First-principles data

[RPBE ΔSCF on r2SCAN+rVV10 geometries] bare Ru(0001) surface, surface Ru atom (bonded to 9 Ru, and to N of the adsorbate; 0.2 Å above the adsorbate-free surface's top heavy atom; one of 3 alike) beside intact adsorbed ZrCp(NMe2)3, coverage 0.99 × 10¹⁴ cm⁻² (remark: its lab check passed, but had no case like this): E_B(Ru 3d5/2) (E_F = 0, calibrated to one experimental line) = 279.80 eV, Ru 3d5/2 BE shift from the substrate signal = -0.19 eV
[RPBE ΔSCF on r2SCAN+rVV10 geometries] RuAl(110) (clean surface), surface Ru atom (bonded to 6 Al and 4 Ru, and to Mo of the adsorbate; level with the adsorbate-free surface's top heavy atom) beside reacted MoOCl4 (split into Cl3MoO (on Al and Ru) and Cl (on Al and Ru)), coverage 1.00 × 10¹⁴ cm⁻² (remark: its lab check passed, but had no case like this; its calibration, in a metal, may not carry over; other products may be lower): E_B(Ru 3d5/2) (E_F = 0, calibrated to one experimental line) = 279.29 eV